When an added Si atom (bonded to 2 O at 1.66 to 1.68 Å and 2 N at 1.74 to 1.77 Å; 0.9 Å outside the electrode's outer plane) at Si on Ti's site (0.9 Å outside the electrode's outer plane) in a stack of amorphous HfO2 between TiN(001) electrodes with 5.2 more O per nm² is calculated with PBEsol ΔSCF on r2SCAN geometries (remark: atoms' shifts narrowly missed their lab check; one small model of the interface; the stack has a lower, rebuilt form; includes a wider rearrangement of the stack; atoms move off their sites; the oxide's binding energies are probably too high), the XPS binding energy of Si 2p with respect to the Fermi level, calibrated to a single experimental line is 101.33 eV. We ran r²SCAN on tetragonal (P42/nmc) HfO2 co-doped with Gd on 12.5% and Ge on 6.25% of the cation sites, with compensating vacancies on 3.12% of the O sites (zero stress, one Hf26Gd4Ge2O62 special quasirandom structure (SQS)) (remark: not checked against measurements; the tetragonal cell is distorted, and is tetragonal only on average) and found that its pseudocubic lattice parameter, shortest axis is 5.099 angstrom, its intermediate edge length of the pseudocubic cell is 5.139 angstrom and its length of the longest pseudocubic cell edge is 5.147 angstrom. When an unsupported 6-cation-layer HfO2 (100) slab cleaved from the monoclinic P21/c phase (2 × (O → NH) per face per cell, cell area 27 Å²) is calculated with r2SCAN+rVV10 (remark: not checked against measurements), the mean bond length of N bound to 4 cations (inside the film) is 2.11 Å and the mean Bader charge of N bound to 4 cations (inside the film) is -1.66 e. When a water impurity in amorphous In2O3 (one extra H2O, in molecular form or as two OH groups) (at a site beside a void where it rests at charge 0 as two hydroxyls, with O bonded to In at 2.15 Å, In at 2.17 Å, In at 2.19 Å, and O bonded to In at 2.14 Å, In at 2.17 Å) is calculated with DD-PBE0 (remark: a learned potential made the glass; not checked against measurements, and a related check on crystals missed; one site in one model), the E(2 OH) − E(intact molecule) is -0.96 eV. We ran r²SCAN on V_O in HfZrO4 (HZO) [No. 7] (polar orthorhombic phase, Hf and Zr in alternate (001) planes, charge -2, on the O site with 2 Hf at 2.13 to 2.25 Å and 2 Zr at 2.13 to 2.26 Å, atom: O with 1 Hf at 2.08 Å and 2 Zr at 2.11 to 2.23 Å, 4.2 Å from the defect) (remark: the vacancy's electrons may be shared out unevenly) and found that its QTAIM atomic charge of O in the ground state is -1.33 e and its Bader charge difference Δq of O (defective minus pristine crystal) is -0.01 e. We ran r²SCAN on Mg_i in β-gallia and found that its Bader charge of the Mg atom in charge state +2 is 1.74 e. When the B–N pair (neutral atoms, isolated) (lowest-energy state found, separate α and β spatial orbitals) is calculated with scalar-relativistic r2SCAN, the ⟨S**2⟩ at r = 0.25 Å is 0.00, the ⟨S**2⟩ at r = 0.3 Å is 0.00, the ⟨S**2⟩ at r = 0.35 Å is 0.00, the ⟨S**2⟩ at r = 0.4 Å is 0.00, the ⟨S**2⟩ at r = 0.45 Å is 0.00 and the ⟨S**2⟩ at r = 0.5 Å is 0.00. We ran B2GP-PLYP-D3(BJ)//ωB97X-D3(BJ) on the gas-phase electron-impact dissociative ionization e + TaO2F → TaO2⁺ + F + 2e (remark: not checked against measurements) and found that its thermochemical threshold at 0 K is 14.48 eV.